Hf₂ZrS₄Se₂, two-dimensional structure
functional: DFT (r2SCAN)
electron affinity χ: 5.1 eV

Mg₃NiIn₃Ge₂ in P31m, neutral Ge on the Mg site (GeMg), pure-element reservoirs, 27-atom supercell
functional: DFT-PBEsol
formation enthalpy: 0.7 eV

Cs₂Li₃Br₅ in C2/m, Br-site S (SBr) (4-fold site), 1 of 15 replaced
functional: r2SCAN+D3(BJ)
total magnetization of the cell: 1 μ_B
largest local magnetic moment (spin contribution): 0.412 μ_B

HfRuGe in Cc, Ge-site Bi (BiGe) (next to 3 Hf and 6 Ru), 1 of 12 replaced
functional: DFT (r2SCAN)
electronic density of states near the Fermi level (within about 0.4 eV): 0.330 states/eV per atom